[r2SCAN+rVV10] RbPdHCl6 (P-1): electron effective mass for density of states calculations = 2.4 m_e, Nc at 300 K = 9.5e+19 cm⁻³, energy difference between the first and second conduction bands = 0.33 eV, hole effective mass mh* = 2.2 m_e, mh* (DOS) = 5.3 m_e, VB effective density of states at 300 K = 3.1e+20 cm⁻³
[r2SCAN+rVV10] CoK2S2 (Ibam): electron effective mass for density of states calculations = 23 m_e, Nc at 300 K = 2.8e+21 cm⁻³, energy difference from the first conduction band to the next with the same spin = 0.00 eV, hole effective mass mh* = 3.7 m_e, mh* (DOS) = 9.4 m_e, VB effective density of states at 300 K = 7.3e+20 cm⁻³